First-principles data

Calculations on a free-standing Hf0.5Zr0.5O2 slab (parent phase: polar orthorhombic Pca21, orientation: (011), cation layers: 8) (polar axis c, Hf and Zr in alternate planes, with 1 × (O added as a peroxide) on each face per 37 Å² cell, faces named by its polarization as cut) with one-shot HSE06 on r2SCAN+rVV10 orbitals and geometries (remark: not checked against measurements; the film left that phase as it relaxed, and what it became depends on the search; the bare film is only metastable) yield an E_ads per O bound as peroxide (vs. bare film + O2, negative if favorable) of -0.670 eV.
With r2SCAN on r2SCAN+rVV10 geometries, we obtain for a free-standing HfO2 slab (parent phase: tetragonal P42/nmc, orientation: (101), cation layers: 5) (planes indexed using lattice constants 3.6, 3.6, 5.2 Å, after adsorption of 6 H2O on each face of the 45 Å² cell) (remark: the same calculation in r2SCAN+rVV10 missed its lab check; the bare film is only metastable) a ΔE per adsorbed H2O with respect to the clean film (negative when adsorption is favored) of -0.993 eV.
Calculations on a free-standing ZrO2 slab (parent phase: non-polar orthorhombic Pbcn, orientation: (010), cation layers: 6) (planes indexed using lattice constants 5.0, 5.6, 5.2 Å, after adsorption of 2 H2O on each face of the 26 Å² cell) with one-shot HSE06 on r2SCAN+rVV10 orbitals and geometries (remark: the same calculation in r2SCAN+rVV10 missed its lab check; the Pbcn crystal isn't quite a minimum; the bare film is only metastable; it may have no barrier to the lower form; only metastable) yield a ΔE per adsorbed H2O with respect to the clean film (negative when adsorption is favored) of -1.966 eV.